Computed values

A Ga atom (bonded to 4 O; to 5 O without the defect; 2.26 Å from the defect) at an O vacancy holding two H (charge +2; as one H on metal and a hydroxyl; the missing O was bonded to 3 Ga; nearest metals Ga at 1.6 Å, Ga at 2.6 Å, Ga at 3.0 Å, Ga at 3.3 Å and Ga at 3.3 Å) in gallium zinc oxide (amorphous, 5 Ga per 1 Zn) was studied in LAK on r2SCAN geometries (remark: such values missed their lab check; a learned potential made the glass; the sign means little, as η is near 1), where its quadrupole coupling C_Q of ⁷¹Ga equals -23.8 MHz.
Within transition-state theory on rev-vdW-DF2//r2SCAN+rVV10, the reaction Ni(CO)4 → Ni(CO)3* + CO (neutral ligand's displacement) on hydroxylated alpha-Al$_2$O$_3$ (0001) surface with 15.3 bridging OH groups per square nanometre (periodic surface cell, 1.37 nm²) (remark: not checked against measurements) is found to have a log10 of the rate of crossing the barrier in s⁻¹ (from the gas at 1 Torr, per free site, 100 °C) of -6.8, a log10 of the rate of crossing the barrier in s⁻¹ (from the gas at 1 Torr, per free site, 200 °C) of -4.8, a log10 of the rate of crossing the barrier in s⁻¹ (from the gas at 1 Torr, per free site, 300 °C) of -3.4, a log10 of the rate of crossing the barrier in s⁻¹ (from the gas at 1 Torr, per free site, 400 °C) of -2.4, a log10 of the rate constant of crossing the barrier in s⁻¹ (from the adsorbed state, 100 °C) of 0.4 and a log10 of the rate constant of crossing the barrier in s⁻¹ (from the adsorbed state, 200 °C) of 3.3.
Within DD-PBE0 on HSE06 geometries, a Pt$_\text{Si}$ center in 4H-carborundum (4H polytype, charge -1, spin 3/2, on the hexagonal site of Si, about C3v symmetry, nucleus: Si with 4 C at 1.87 to 1.89 Å, 6.19 Å from the atom with the most spin, mean of 3 alike) (remark: the isotropic part lacks core polarization) is found to have an isotropic ²⁹Si hyperfine coupling a of -2.44 MHz and an axial ²⁹Si hyperfine coupling b (A∥ = a + 2b) of -0.18 MHz.
GaP (space group F-43m) doped with 7.7×10²⁰ cm⁻³ Si occupying 3.12% of the Ga sublattice (regularly spaced neutral dopants, constrained to the pristine r2SCAN cell, no SO coupling) was studied in LAK on r2SCAN geometries (remark: not checked against measurements; the sampled k-points may miss some valleys), where its Fermi level above the conduction band edge equals 0.202 eV.
Within ωB97M-V/C-PCM//B3LYP-D4, the H$_3$PO$_4$-promoted aqueous-phase hydrolysis of the Si-O linkage in the Si(OH)$_3$-OSiH$_3$ cluster representing SiO$_2$ (3 additional explicit water molecules, 1 M etchant, associative mechanism) (remark: this method missed its lab check; the change with temperature is unreliable) is found to have a log10 of the Eyring rate per bond in s⁻¹ (80 °C, 1 mol/L of etchant) of -1.6 and a log10 of the Eyring rate per bond in s⁻¹ (160 °C, 1 mol/L of etchant) of -1.1.
a 5-atom zinc nucleus on the clean TiN(100) surface (lowest-energy flat-lying configuration) was studied in r2SCAN+rVV10, where its shortest Zn-Zn distance within the cluster equals 2.39 Å, its shortest distance to a surface N atom equals 2.13 Å, its net Bader charge on the cluster equals -0.29 e, its net Hirshfeld spin moment on the cluster equals 0.0 μB and its adhesion energy against the free cluster frozen in this shape (positive if bound) equals 3.85 eV.
Indium impurity atoms dissolved in rhodium aluminide (RhAl) (space group Pm$\bar{3}$m) (rich limits from the elemental reference phases or the onset of spontaneous vacancy formation, neglecting secondary compound phases) was studied in r2SCAN (remark: this method missed its lab check; may not be converged with the cell's size; this route is in doubt), where its equilibrium activation energy of diffusion by Rh vacancies, from its most stable site (Rh-rich) equals 9.52 eV and its equilibrium activation energy of diffusion by Rh vacancies, from its most stable site (Al-rich) equals 4.17 eV.
Ni on Y's site in cubic Y2O3 (space group Ia-3) (on the Y site with 6 O neighbours at a mean 2.28 Å, net spin 1 μB at charge 0 and 2 μB at charge -1) was studied in HISS (remark: the host also self-traps holes; such values missed their lab check), where its vertical emission energy if radiative (hole capture at charge -1) equals 0.40 eV and its vertical photoionization energy (hole release from charge 0) equals 3.22 eV.